Computed values

CH3NC(CH3)NCH + O → CH3NC(CH3)NC + OH reaction with all species adsorbed on Ir(111) by r2SCAN+rVV10//rev-vdW-DF2 (remark: not checked against measurements) => reaction energy relative to isolated adsorbed species, without coadsorbate interactions 0.16 eV
bare Mo(110) surface, reaction Mo(CO)6 → Mo(CO)5* + CO* (dissociative adsorption), surface cell area 1.12 nm² by r2SCAN+rVV10 (remark: not checked against measurements) => overall reaction energy, from the separated reactants to the product -5.77 eV, reaction energy at the most stable site found, from separated reactants to product -6.45 eV
amorphous SiO2 surface with an OH density of 4.1 nm⁻², reaction OH* + PhSH → SPh* + H2O (PhSH = benzenethiol), 1.45 nm² surface unit cell by HSE06-D3(BJ)//r2SCAN+rVV10 (remark: not checked against measurements; one patch of a glass that a learned potential made; the slab has a lower form) => ΔE_rxn (separated reactants → adsorbed products) -0.16 eV, overall reaction energy, separated reactants to separated products 0.05 eV, desorption energy of the gaseous by-product 0.21 eV
unmodified α-Al2O3(0001) surface, etch step *OH + *OH → *O + H2O(g) (H2O forming from OH and a neighbouring OH; once the site has reacted with 2 HCl), surface unit cell of 1.37 nm² by rev-vdW-DF2//r2SCAN+rVV10 (remark: not checked against measurements; the initial surface may have a lower form) => ΔE_rxn including desorption of the products 2.53 eV, reaction energy to the adsorbed products, before desorption 1.35 eV
the reaction CH3CHOH* → CH3COH* + H* on Rh(111) by optB88-vdW//rev-vdW-DF2 (remark: not checked against measurements) => reaction energy relative to isolated adsorbed species, without coadsorbate interactions -0.25 eV
N2(a) → 2 N(a), NiAl(110), Al/Ni termination by optB88-vdW//rev-vdW-DF2 (remark: not checked against measurements) => reaction energy relative to isolated adsorbed species, without coadsorbate interactions -0.76 eV
Ta(NH3)Cl3* → Ta(HCl)(NH2)Cl2* on the N-terminated ε-TaN(10-11) surface by rev-vdW-DF2 (remark: this method puts whole depositions too far uphill) => reaction energy relative to isolated adsorbed species, without coadsorbate interactions 1.34 eV
bare W(110) surface, reaction Zr(NMe2)4 → C8H23N4Zr* + H* (by C-H scission; Zr(NMe2)4 = tetrakis(dimethylamido)zirconium) at a full inhibitor layer of aniline (bound by aniline → C6H6N* + ½ H2; 2.0 per nm²), less one molecule per cell,, 1.48 nm² surface unit cell by optB88-vdW//r2SCAN+rVV10 (remark: not checked against measurements) => ΔE_rxn (separated reactants → adsorbed products) -3.44 eV
bare Cu(111) surface, reaction [C4H10O3P]* + MoO2Cl2 → Cl* + [C4H10O3P]MoO2Cl* at a full inhibitor layer of butylphosphonic acid (bound by BuPO3H2 → PC4H10O3* + ½ H2; 5.4 per nm²), 1.48 nm² surface unit cell by rev-vdW-DF2//r2SCAN+rVV10 (remark: not checked against measurements; a chelated product may be lower) => ΔE_rxn (separated reactants → adsorbed products) -0.15 eV
dissociation of adsorbed cyclo[C(CH(CH3)2)CH2CH2CH(CH3)CHCH] into cyclo[C(CH(CH3)2)CH2CH2C(CH3)CHCH]* and H* on Ru(10-11) by optB88-vdW//rev-vdW-DF2 (remark: not checked against measurements) => reaction energy relative to isolated adsorbed species, without coadsorbate interactions -0.49 eV
Hf(NH3)Cl2(ads) → Hf(NH2)Cl2(ads) + H(ads) on HfN(100) with mixed Hf/N termination by RPBE//rev-vdW-DF2 (remark: this method puts whole depositions too far uphill; the program warned about an electronic state) => reaction energy relative to isolated adsorbed species, without coadsorbate interactions -0.79 eV
CH2C(O)CHCO + O → CHC(O)CHCO + OH reaction with all species adsorbed on Co(0001) by rev-vdW-DF2 (remark: not checked against measurements) => reaction energy relative to isolated adsorbed species, without coadsorbate interactions 0.62 eV
dimerized Si0.5Ge0.5(100)-(2×1) with all dimer atoms singly capped by chlorine, etch step (*Ge)2(*GeCl)SiCl → the surface without it + SiCl2(g) (SiCl2 leaving, with its neighbour's Cl), at the Si that starts bonded to Cl at 2.04, Ge at 2.38, Ge at 2.39 and Ge at 2.46 Å, whose 2.39 Å bond breaks, whose 2.38 Å bond breaks, whose 2.46 Å bond breaks, 1.22 nm² cell by r2SCAN+rVV10 (remark: this method missed its lab check on desorption; for the first to leave a perfect terrace; one random arrangement of the alloy) => ΔE for the reaction giving separated products 4.22 eV, desorption energy of the gas-phase product 0.76 eV
Si(100)-(2×1):H with one H per dimer atom, reaction Si-H* + SnCl4 → Si-SnCl3* + HCl, 1.18 nm² surface unit cell by r2SCAN+rVV10 (remark: not checked against measurements) => overall reaction energy, separated reactants to separated products -0.29 eV
CHNH(ads) → CNH(ads) + H(ads) on NiSi(111) with mixed Ni/Si termination by r2SCAN+rVV10//rev-vdW-DF2 (remark: not checked against measurements) => reaction energy relative to isolated adsorbed species, without coadsorbate interactions 0.35 eV
*CH3NH → *CH3N + *H on t-MoSi2(112) (tetragonal phase, Si-terminated) by RPBE//rev-vdW-DF2 (remark: not checked against measurements) => reaction energy relative to isolated adsorbed species, without coadsorbate interactions 0.15 eV